At the rev-vdW-DF2//r2SCAN+rVV10 level, the removal of one surface atom as NH3(g) on slab of GaN(0001) passivated with OH on ¾ of its uppermost Ga atoms and H2O on the remaining ¼, at an added HF coverage of 5.7 per nm² (1.05 nm² cell) (remark: not checked against measurements; a rebuilt layer, which a real surface needn't reach; an upper bound; the polar slab has an unscreened field; the starting surface has a lower form) shows a lowest removal energy found among the sites, with any ligands supplied by the surface of 2.13 eV. At the rev-vdW-DF2//r2SCAN+rVV10 level, the removal of one surface atom as MoCl5(g) on Cl-adsorbed Mo(100) (θ = 10.1 Cl/nm², initially adsorbate-free surface) (0.79 nm² cell) (remark: not checked against measurements; an upper bound; r2SCAN+rVV10's magnetism here may be an artefact) shows a lowest removal energy found among the sites, with any ligands supplied by the surface of 8.70 eV. At the r2SCAN+rVV10 level, the removal of one surface atom as Ru(g) on clean RuAl(110) surface after uptake of 16.0 O atoms/nm² (1.00 nm² cell) (remark: not checked against measurements; a rebuilt layer, which a real surface needn't reach; an upper bound; r2SCAN+rVV10's magnetism here may be an artefact) shows a lowest removal energy found among the sites, with any ligands supplied by the surface of 6.06 eV. At the RPBE//r2SCAN+rVV10 level, the removal of one surface atom as TiO2(g) on clean TiN(100) surface after uptake of 5.6 O atoms/nm² (0.71 nm² cell) (remark: not checked against measurements; a rebuilt layer, which a real surface needn't reach; an upper bound) shows a lowest removal energy found among the sites, with any ligands supplied by the surface of 8.47 eV. At the HSE06//r2SCAN+rVV10 level, the removal of one surface atom as SiCl4(g) on initially bare Si(100), with buckled dimers (p(2×2)), after adsorbing 5.1 HCl per nm² (1.18 nm² cell) (remark: not checked against measurements; a rebuilt layer, which a real surface needn't reach; an upper bound) shows a lowest removal energy found among the sites, with any ligands supplied by the surface of 3.56 eV. According to r2SCAN+rVV10, the removal of one surface atom as ZnF2(g) on hydroxylated wurtzite ZnO(0001), with 5.6 bridging OH per nm², after replacing 5.5 OH per nm² by F (1.08 nm² cell) (remark: not checked against measurements; an upper bound; the polar slab has an unscreened field) has a lowest removal energy found among the sites, with any ligands supplied by the surface of 4.14 eV. According to rev-vdW-DF2//r2SCAN+rVV10, the removal of one surface atom as Cu(g) on F-adsorbed Cu(111) (θ = 4.6 F/nm², initially adsorbate-free surface) (0.66 nm² cell) (remark: not checked against measurements; an upper bound) has a lowest removal energy found among the sites, with any ligands supplied by the surface of 3.92 eV. At the HSE06//r2SCAN+rVV10 level, the removal of one surface atom as GeH2(g) on Si0.5Ge0.5(100)-(2×1), with one H on each dimer atom, after adsorbing 3.3 HF per nm² (1.23 nm² cell) (remark: not checked against measurements; a rebuilt layer, which a real surface needn't reach; an upper bound; one random arrangement of the alloy) shows a lowest removal energy found among the sites, with any ligands supplied by the surface of 2.72 eV. At the RPBE//r2SCAN+rVV10 level, the removal of one surface atom as SO2(g) on 1L MoS2, adsorbed oxygen at an areal density of 8.6 atoms/nm² (1.40 nm² cell) (remark: not checked against measurements; a rebuilt layer, which a real surface needn't reach; an upper bound; its electronic state is in doubt) shows a lowest removal energy found among the sites, with any ligands supplied by the surface of -0.53 eV. At the RPBE//r2SCAN+rVV10 level, the removal of one surface atom as W(g) on clean (110) surface of tungsten (0.85 nm² cell) (remark: not checked against measurements; an upper bound) shows a lowest removal energy found among the sites, with any ligands supplied by the surface of 9.50 eV. At the RPBE//r2SCAN+rVV10 level, the removal of one surface atom as SiCl4(g) on α-cristobalite SiO2(101) with 4.9 single silanols per nm², after replacing 4.9 OH per nm² by Cl (1.63 nm² cell) (remark: not checked against measurements; an upper bound) shows a lowest removal energy found among the sites, with any ligands supplied by the surface of 11.17 eV. At the RPBE//r2SCAN+rVV10 level, the removal of one surface atom as RuO2F2(g) on Ru(0001), with a quarter layer of O in hcp hollows (2×2), after adsorbing 4.0 F per nm² (1.01 nm² cell) (remark: not checked against measurements; an upper bound) shows a lowest removal energy found among the sites, with any ligands supplied by the surface of 6.01 eV. According to HSE06//r2SCAN+rVV10, the removal of one surface atom as GaF3(g) on initially bare amorphous InGaZnO4 slab with 7.7 O/nm² removed and 2 F added in place of each (1.16 nm² cell) (remark: not checked against measurements; a rebuilt layer, which a real surface needn't reach; an upper bound; one patch of a glass that a learned potential made) has a lowest removal energy found among the sites, with any ligands supplied by the surface of 2.69 eV. At the rev-vdW-DF2//r2SCAN+rVV10 level, the removal of one surface atom as Ag(g) on initially bare Ag(111), after adsorbing 20.8 Cl per nm² (0.86 nm² cell) (remark: not checked against measurements; a rebuilt layer, which a real surface needn't reach; an upper bound) shows a lowest removal energy found among the sites, with any ligands supplied by the surface of 3.06 eV. At the rev-vdW-DF2//r2SCAN+rVV10 level, the removal of one surface atom as ZrCl4(g) on initially bare monoclinic ZrO2(-111), after adsorbing 3.0 HCl per nm² (1.33 nm² cell) (remark: not checked against measurements; an upper bound) shows a lowest removal energy found among the sites, with any ligands supplied by the surface of 5.24 eV. At the r2SCAN+rVV10 level, the removal of one surface atom as HfCl4(g) on HCl-covered hydroxylated monoclinic HfO2(-111) (terminal OH 2.3 nm⁻², bridging OH 2.3 nm⁻², HCl 4.6 nm⁻²) (1.31 nm² cell) (remark: not checked against measurements; an upper bound) shows a lowest removal energy found among the sites, with any ligands supplied by the surface of 6.78 eV. According to r2SCAN+rVV10, the removal of one surface atom as SiCl4(g) on rearranged form of bare C54-TiSi2(001), after adsorbing 7.7 Cl per nm² (1.57 nm² cell) (remark: not checked against measurements; a rebuilt layer, which a real surface needn't reach; an upper bound) has a lowest removal energy found among the sites, with any ligands supplied by the surface of 2.54 eV. At the rev-vdW-DF2//r2SCAN+rVV10 level, the removal of one surface atom as AlF3(g) on initially bare AlN(10-10), after replacing 1.1 N per nm² by 3 F each (0.93 nm² cell) (remark: not checked against measurements; an upper bound) shows a lowest removal energy found among the sites, with any ligands supplied by the surface of 7.66 eV. At the RPBE//r2SCAN+rVV10 level, the removal of one surface atom as Al(g) on O-adsorbed Al(111) (θ = 21.8 O/nm², initially adsorbate-free surface) (0.83 nm² cell) (remark: not checked against measurements; a rebuilt layer, which a real surface needn't reach; an upper bound) shows a lowest removal energy found among the sites, with any ligands supplied by the surface of 4.20 eV. According to r2SCAN+rVV10, the removal of one surface atom as PH3(g) on clean InP(110) surface after uptake of 10.9 H atoms/nm² (1.47 nm² cell) (remark: not checked against measurements; a rebuilt layer, which a real surface needn't reach; an upper bound) has a lowest removal energy found among the sites, with any ligands supplied by the surface of 0.94 eV. According to r2SCAN+rVV10, the removal of one surface atom as SnCl4(g) on initially clean rutile SnO2(110) with 4.7 O atoms per nm² each replaced by 2 Cl atoms (1.29 nm² cell) (remark: not checked against measurements; an upper bound; sensitive to the slab's thickness) has a lowest removal energy found among the sites, with any ligands supplied by the surface of 4.56 eV. At the HSE06//r2SCAN+rVV10 level, the removal of one surface atom as GeI4(g) on Ge(111):H (one H per top Ge atom) after 4.8 nm⁻² of the H is displaced by I (1.25 nm² cell) (remark: not checked against measurements; an upper bound) shows a lowest removal energy found among the sites, with any ligands supplied by the surface of 4.78 eV. At the RPBE//r2SCAN+rVV10 level, the removal of one surface atom as InCl3(g) on hydroxyl-terminated bixbyite In2O3(111) (3.4 bridging OH nm⁻²) with an additional 3.4 HCl nm⁻² adsorbed (1.78 nm² cell) (remark: not checked against measurements; a rebuilt layer, which a real surface needn't reach; an upper bound) shows a lowest removal energy found among the sites, with any ligands supplied by the surface of 1.39 eV. At the RPBE//r2SCAN+rVV10 level, the removal of one surface atom as AuBr2(g) on Br-adsorbed Au(100) (θ = 11.9 Br/nm², initially adsorbate-free surface) (1.34 nm² cell) (remark: not checked against measurements; a rebuilt layer, which a real surface needn't reach; an upper bound) shows a lowest removal energy found among the sites, with any ligands supplied by the surface of 0.56 eV.